{"formula": "PdFe2TlBr8", "sg": "Cm", "xc": "r2SCAN+U+rVV10", "minimum Fe–Br interatomic distance [angstrom]": 2.33, "minimum Pd–Br interatomic distance [angstrom]": 2.59, "minimum Tl–Br interatomic distance [angstrom]": 3.21}
{"formula": "NaPbBi", "sg": "Cmc21", "xc": "r2SCAN+rVV10", "minimum Pb–Bi interatomic distance [angstrom]": 3.13, "minimum Na–Bi interatomic distance [angstrom]": 3.48}
{"formula": "Rb2BaNb2O7", "sg": "C2/m", "xc": "r²SCAN", "minimum Nb–O interatomic distance [angstrom]": 1.84, "minimum Ba–O interatomic distance [angstrom]": 2.84, "minimum Rb–O interatomic distance [angstrom]": 2.85}
{"formula": "Cr30U2P19", "sg": "P-6", "xc": "r²SCAN", "minimum Cr–P interatomic distance [angstrom]": 2.32, "minimum U–P interatomic distance [angstrom]": 2.84}
{"formula": "TiCu4ZnIn2", "sg": "P4/mmm", "xc": "r²SCAN", "minimum Cu–In interatomic distance [angstrom]": 2.66, "minimum Cu–Zn interatomic distance [angstrom]": 2.66, "minimum Ti–Cu interatomic distance [angstrom]": 2.72}
{"formula": "GaPt9Fe2", "sg": "P4/mmm", "xc": "r²SCAN", "minimum Fe–Pt interatomic distance [angstrom]": 2.74, "NN Pt–Pt separation [angstrom]": 2.74, "minimum Pt–Ga interatomic distance [angstrom]": 2.75}
{"formula": "6H-perovskite Ir2LuBa3O9", "xc": "r²SCAN", "minimum Ir–O interatomic distance [angstrom]": 1.96, "minimum Lu–O interatomic distance [angstrom]": 2.16, "minimum Ba–O interatomic distance [angstrom]": 2.90}
{"formula": "Rh3MnNb2", "sg": "Cmmm", "xc": "r²SCAN", "minimum Nb–Rh interatomic distance [angstrom]": 2.69, "minimum Mn–Rh interatomic distance [angstrom]": 2.72}
{"formula": "half-Heusler BiRhTi", "xc": "r²SCAN", "minimum Rh–Bi interatomic distance [angstrom]": 2.70, "minimum Ti–Rh interatomic distance [angstrom]": 2.70}
{"formula": "AgTaAs2O8", "sg": "P-3m1", "xc": "r²SCAN", "minimum As–O interatomic distance [angstrom]": 1.62, "minimum Ta–O interatomic distance [angstrom]": 1.96, "minimum Ag–O interatomic distance [angstrom]": 2.65}
{"formula": "K2TiTeSe2", "sg": "Cmcm", "xc": "r2SCAN+rVV10", "minimum Ti–Se interatomic distance [angstrom]": 2.52, "minimum Ti–Te interatomic distance [angstrom]": 2.57, "minimum K–Se interatomic distance [angstrom]": 3.29}
{"formula": "lead hydroxide", "sg": "Cm", "xc": "r²SCAN", "minimum O–H interatomic distance [angstrom]": 0.97, "minimum Pb–O interatomic distance [angstrom]": 2.37}